Task: estimate the revTPSS result for orthorhombic Co2Ni2As3P (space group Pmm2, #25).
Answer: density of states within about 0.2 eV of the Fermi level 0.600 states/eV per atom